DFT results

Crystal & Space group & Functional & Formation energy per atom [eV atom⁻¹] \\
\hline
ordered Ga0.6Al0.4Sb & R3m, No. 160 & PET-OMat-S (machine-learned potential) & -0.14 \\